{"formula": "C4PdSc3", "sg": "Immm", "xc": "r²SCAN", "interband ε2 at 0.5 eV": 19, "interband ε2 at 0.75 eV": 24, "interband ε2 at 1 eV": 27, "interband ε2 at 1.25 eV": 30, "interband ε2 at 1.5 eV": 25, "interband ε2 at 2 eV": 12}
{"formula": "GaNO2Zn2", "sg": "Cmc2_1", "xc": "r²SCAN shifted to the HSE06 gap", "long-wavelength refractive index": 2.05, "optical permittivity ε_opt": 4.20, "n at 589 nm": 2.15, "zero-frequency electronic birefringence Δn(0)": 0.023, "Δn(589 nm)": 0.030, "direct-transition absorption onset at α = 1 × 10⁴ cm⁻¹ [eV]": 2.67}
{"formula": "KSe4Sm", "sg": "P4/nbm", "xc": "r²SCAN+rVV10", "remark": "4f levels left out", "hull distance [meV per atom]": 0.0, "mass density [g/cm3]": 5.16}
{"formula": "Al8Hf2Ni", "sg": "P4/mmm", "xc": "r²SCAN", "D(EF) [per eV per atom]": 0.37}